Simulation summary

| formula | symmetry | method | calculated band gap E_g [eV] |
|---|---|---|---|
| SrZnSi | P-6m2 | PBEsol+SOC | 0.00 |
| Ir2CoPtSi2 | P3m1, no. 156 | HISS | 0.00 |